DFT results

ZnAu₆Ti₂ [No. 12] by r2SCAN meta-GGA => imaginary part of the interband dielectric function at 0.5 eV 52, imaginary part of the interband dielectric function at 0.75 eV 38, imaginary part of the interband dielectric function at 1 eV 31, imaginary part of the interband dielectric function at 1.25 eV 25, imaginary part of the interband dielectric function at 1.5 eV 26, imaginary part of the interband dielectric function at 2 eV 21
CuPt-ordered In₀.₅Ga₀.₅P [No. 160] by GW (G0W0 from r²SCAN) => calculated band-gap energy 1.6 eV; vs experiment: band gap 1.85 eV (CuPt-ordered, 298 K, ordered alloy, smallest gap observed)
In₃MgBa₆ [No. 11] by r2SCAN meta-GGA => Ba 5d partial density of states at the Fermi level per eV per Ba atom 0.63, In 5s partial density of states at the Fermi level per eV per In atom 0.027, In 5p partial density of states at the Fermi level per eV per In atom 0.83
α-ThSi2-type lanthanum disilicide [No. 141] by r2SCAN meta-GGA => DOS at the Fermi level 0.44 per eV per atom
Sn₈Mg₈La₅ [No. 12], Mössbauer signal from 119Sn nuclei by r2SCAN meta-GGA => average isomer shift relative to CaSnO₃ or SnO₂ 1.84 mm/s
SrCo2F6 [P-31m] by r²SCAN+U => mean Co spin magnetic moment including the spin polarization it induces 3 μ_B
RbLiB2Cl8 [R-3] by r2SCAN meta-GGA => nearest-neighbour B–Cl distance 1.86 Å, nearest-neighbour Li–Cl distance 2.64 Å, nearest-neighbour Rb–Cl distance 3.49 Å
FeCdCl₄ [No. 82] by r²SCAN+U+rVV10 => energy above the convex hull 110 meV atom⁻¹, density 3.20 g/cm^3
RaK₂Cl₄ [No. 63] by r²SCAN+rVV10 => mean Bader atomic volume of potassium 20.9 Å³, mean Bader atomic volume of radium 32.2 Å³, mean Bader atomic volume of chlorine 38.4 Å³
Zn₃IrSr₂ [No. 69] by r2SCAN meta-GGA => unscreened Drude plasma frequency ħω_p 3.95 eV, smallest principal value of unscreened ħω_p 2.41 eV, lowest bulk plasmon energy 10.05 eV, Q_LSP (−ε′/ε″) at 633 nm 0.21, solar energy absorption of an opaque layer 39 %, daylight transmission at 10 nm thickness 35 %
Al₂La₂Ge [No. 63] by r2SCAN meta-GGA => 5d-projected electron count per La site in the occupied bands 2.2, occupied La 5d band center relative to the Fermi level -1.65 eV, 4f-projected electron count per La site in the occupied bands 0.1, occupied La 4f band center relative to the Fermi level -1.47 eV, 3p-projected electron count per Al site in the occupied bands 2.2, occupied Al 3p band center relative to the Fermi level -2.31 eV
SnPaBr₆ [No. 12] by r²SCAN+rVV10 => nearest-neighbour Pa–Br distance 2.79 Å, nearest-neighbour Sn–Br distance 2.95 Å
TiV₅P₆O₂₄ [No. 1] by r²SCAN+U => mean atomic volume 12 Å³ per atom
Er5Mo2O12 [C2] by r²SCAN+U => formation energy per atom -3.4 eV atom⁻¹
BiSn₂Sc₅ [No. 140] by r2SCAN meta-GGA => mean atomic volume 24 Å³ per atom
Sn₃Mg₅ [No. 65] by r2SCAN meta-GGA => CIELAB lightness 86, color coordinate a* 1, color parameter b* -3, C* value in CIELAB color space 3
IrRbCs₂Br₆ [No. 225] by HSE06 hybrid DFT => calculated band-gap energy 3.1 eV
In₃Co₂La₉ [No. 164] by r2SCAN meta-GGA => elastic shear modulus 21.4 GPa, E-modulus 54.0 GPa, Poisson ratio 0.26, density 6.50 g/cm^3, inverse volume compressibility 38.1 GPa, A_U 0.43
Y6C3S [P21/m] by r2SCAN meta-GGA => principal EFG component V_zz at the S site 1.84 ×10²¹ V/m², S quadrupolar asymmetry parameter η_Q 0.20, magnitude of the S quadrupole coupling constant 3.09 MHz, highest ν_NQR(S) 1.56 MHz
SnMn₂CsBr₈ [No. 147] by r²SCAN+U+rVV10 shifted to the HSE06 gap => n(E ⊥ c) at 589 nm 2.20, n (E ∥ c, λ = 589 nm) 1.72
GaNi₃Mn₂ [No. 164] by r2SCAN meta-GGA => plasma frequency ω_p 5.87 eV, √⟨v_F²⟩ 4.57 ×10⁵ m/s, interconnect figure of merit ρλ 9.29 ×10⁻¹⁶ Ω m², minimum plasma frequency 4.96 eV, max. plasma freq. 6.27 eV, ρ × λ (best axis) 8.57 ×10⁻¹⁶ Ω m²
one-dimensional long-period superstructure PdCu3 [P4/mmm] by r2SCAN meta-GGA => plasma frequency ω_p 5.59 eV, √⟨v_F²⟩ 7.50 ×10⁵ m/s, interconnect figure of merit ρλ 12.9 ×10⁻¹⁶ Ω m², minimum plasma frequency 5.39 eV, max. plasma freq. 5.69 eV, ρ × λ (best axis) 12.0 ×10⁻¹⁶ Ω m²
AgPt₂Ba₆ [No. 146] by r2SCAN meta-GGA => density of states at the Fermi energy including spin-orbit interaction 0.83 per eV per atom
Tl₃Rb₃GeI₈ [No. 166] by r²SCAN+rVV10 => principal EFG component V_zz at the Ge site -0.198 ×10²¹ V/m², Ge quadrupolar asymmetry parameter η_Q 0.00, magnitude of the Ge quadrupole coupling constant 0.939 MHz, highest ν_NQR(Ge) 0.156 MHz
ScZr2Ru2 [Cmcm] by r2SCAN meta-GGA => mean Bader atomic volume of scandium 10.9 Å³, mean Bader atomic volume of zirconium 16.3 Å³, mean Bader atomic volume of ruthenium 23.8 Å³
InPr₃O [No. 221] by r2SCAN meta-GGA => volume-specific absorption cross-section σ_abs/V of a small sphere in H₂O (400–700 nm) 18 μm²/μm³, volume-specific absorption cross-section σ_abs/V of a small sphere in H₂O (700–1350 nm) 5.6 μm²/μm³
Ag4OF [P2/m] by r2SCAN meta-GGA => formation energy per atom -0.4 eV atom⁻¹
GaMnBiO₅ [No. 55] by r²SCAN+U => calculated direct band gap 1.51 eV, bandgap calculated with spin–orbit coupling (SOC) 1.33 eV
MgZr2Pd3 [P4/mmm] by r2SCAN meta-GGA => real dielectric function ε_1(633 nm) -7.0, absorptive part ε_2 of the complex permittivity for 633 nm light 9.6
Co₂CaSi [No. 166] by r²SCAN with spin–orbit coupling => m_orb(Ca) for M ∥ c 0.000 μ_B, m_orb(Co) for M ∥ c 0.048 μ_B, orbital magnetic moment of calcium with spins along the a axis -0.003 μ_B, orbital magnetic moment of cobalt with spins along the a axis 0.057 μ_B
Pt₈DyP₂ [No. 12] by r2SCAN meta-GGA => average partial charge on dysprosium by Bader partitioning 1.88 e, average partial charge on platinum by Bader partitioning -0.34 e, average partial charge on phosphorus by Bader partitioning 0.41 e
CaSr₆Ba₂ [No. 12] by r2SCAN meta-GGA => mean atomic volume 56 Å³ per atom